Simulation summary

Within DFT-HSE06, ordered In₀.₅Al₀.₅Sb in P4̄m2 is found to have a calculated least direct gap of 1.17 eV.

Sr₇W₄O₁₉ in C2/m was studied in a calculation of effective masses (r2SCAN on HSE06's structure, without spin-orbit coupling), where its distance from the electrons' edge to the other spin's equals 0.00 eV, its electrons' distance to the next band at their edge equals 0.09 eV, its holes' least distance to the next band, among the states near their edge equals 0.00 eV, its hole mass in the lightest direction equals 9.06 mₑ, its hole mass in the heaviest direction equals 17.01 mₑ and its distance from the holes' edge to the other spin's equals 0.00 eV.

Within DFT-r2SCAN, LaNi4Rh in Cmmm is found to have a calculated band gap of 0.00 eV.

wurtz-stannite Cu₂CdSiS₄ was studied in DFT-r2SCAN, where its density equals 4.30 g/cm³, its energy above competing phases equals -17 meV/atom and its cohesive energy equals 3.80 eV/atom. Experiment gives it a density of 4.2621 g/cm³ (low-temperature, orthorhombic, X-ray density).